DFT results

Crystal; System; Theory; Theoretical band gap [eV]
NiAs-type SnCu; -4.5% uniaxial strain along [0001], other dimensions held; DFT-LDA; 0.00